Compound  Symmetry  System  Method  Surface energy [J/m2]
intermetallic Hf₄MoPd (110) surface  No. 123  film thickness 11.7 Å  DFT-PBEsol  1.97